Computed values

Compound; Symmetry; System; Theory; Remark; Basal-plane apparent activation energy for diffusion by the Hf interstitial mechanism at 300 °C, formation plus migration [eV]
Al3Hf; I4/mmm; 0.2 at.% excess Al, D022 structure; PBEsol + dilute-defect thermodynamics; "the same calculation in r2SCAN missed its lab check on diffusion in compounds; a lower path may exist"; 5.07